* Na2HoSi2 (space group I4/mmm, no. 139): r2SCAN ΔHf -0.21 eV atom⁻¹